Computed values

[r2SCAN] Ga7InO12 in P-1, no. 2, neutral O vacancy: total magnetic moment change ΔM upon vacancy formation = 0.00 μ_B
[r2SCAN] Nb4GaB in Cmcm: G-modulus = 92 GPa, E-modulus = 238 GPa
[r2SCAN+rVV10] CSY2 in R-3m, no. 166, (10-14) slab: valence band maximum below the vacuum level = 3.71 eV
[RPBE] V2Fe3Pt3 in Pmmm, (112) surface: E_ads(O) from RPBE = -1.154 eV